Simulation summary

When IrPb (P63/mmc) is calculated with HSE06, the enthalpy of formation is 0.12 eV atom⁻¹. We ran SOGGA on NaSnCl3 (Pm) (remark: without LO-TO splitting) and found that its highest optical phonon frequency at Γ is 214 cm⁻¹.